Crystal  Symmetry  System  Functional  Remark  Quadrupole coupling eQVzz/h of ⁹¹Zr [MHz]  Net spin on the atom (in its Voronoi cell) [electrons]
ordered Hf0.5Zr0.5O2  Pc  Si(Hf)–Si(Hf) center, polar orthorhombic phase, Hf and Zr in alternate (001) planes, charge +1, spin 1/2, about C1 symmetry, nucleus: Zr with 7 O at 2.05 to 2.66 Å, 2.66 Å from the atom with the most spin  PBEsol on HSE06 geometries  a lower, rearranged state exists  -55.0  -0.003
monoclinic O2Zr  -  V(O)–Ga(Zr) center, charge +2, spin 1/2, on the O site with 3 Zr at a mean 2.09 Å, about C1 symmetry, nucleus: Zr with 7 O at 2.04 to 2.28 Å, 4.7 Å from the atom with the most spin  PBEsol on HSE06 geometries  -  -29.8  0.003